Calculated properties

DFT (r2SCAN) run on Ag6ScSi2 (P4/mmm, no. 123) finished: DOS at E_F = 0.34 per eV per atom